Calculated properties

formula, symmetry, method, remark, net moment [μB per atom]
Cs2BiCl5, Cmcm, r²SCAN+rVV10, -, 0.00
Ba2Cd3Al, Cm, r²SCAN+rVV10, -, 0.00
TiGaGe, Cmcm, r2SCAN, -, 0.00
RbWF7, P63mc, PBE, -, 0.00
Zr2Cu3Al3, Im-3m, r2SCAN, -, 0.00
La6Mn4P4O7, Pccm, r2SCAN, -, 0.00
NaLi5P2, R-3m, LAK, -, 0.00
TlSmS2, R-3m, vdW-DF-cx, 4f moments left out, 0.00
ScFe2B2, I4/mmm, r2SCAN, the magnetic order is undecided, 0.69
LiSnAs, P63mc, r2SCAN, -, 0.00
NbSe2Br2, C2/m, r2SCAN, -, 0.00
Ba2InO3F, P4/nmm, r²SCAN+rVV10, -, 0.00